Simulation summary

1. Au3In4Bi3 (P3m1), Zn substituting for Au (next to 3 Au and 4 In), 1 in 9: PBEsol N(E) within ~0.4 eV of E_F 0.402 states/eV per atom
2. tetragonal Zn2CoSc3 (P4/mmm, tetragonal): SevenNet-0 (machine-learned potential) (remark: without LO-TO splitting) top zone-centre optical mode 207 cm-1
3. orthorhombic Sn2Cu5Ag (Pmm2, orthorhombic): HSE06 N(E) within ~0.4 eV of E_F 0.200 states/eV per atom
4. monoclinic Ga4AuAgPt2 (Pm, monoclinic): r2SCAN N(E) within ~0.4 eV of E_F 0.258 states/eV per atom, Hill shear modulus 40.83 GPa, aggregate Young's modulus Y (VRH) 109.8 GPa, formation energy referenced to the Pmc21 phases of PtAuGa2 and PtAgGa2 -3.346 meV atom⁻¹, Poisson's ratio (Voigt–Reuss–Hill average) 0.344, polycrystalline longitudinal elastic wave velocity v_l 3.772 km s⁻¹
5. tetragonal Co8MoW2Nb (P-4m2, tetragonal): r2SCAN N(E) within ~0.4 eV of E_F 1.037 states/eV per atom, spin polarization ratio near the Fermi energy -23.18 %, maximum spin magnetic moment on a single atom 1.887 μB
6. monoclinic In2Li2SiS6 (Cc, monoclinic), neutral vacant In site (site 2 of 2), 44-atom cell: PBEsol cell spin magnetic moment 1 μB, maximum spin magnetic moment on a single atom 0.331 μB
7. Ru3B (Cmcm), (110) surface, 5.3 Å film: r2SCAN+D3(BJ)-ATM+SOC (remark: doubtful: it includes the strain energy of another functional's geometry) specific surface energy 3.74 J/m^2
8. MgHf2Ni4Al (P-3m1), (10-10) surface, 10.7 Å film: HSE06 vacuum work function 3.72 eV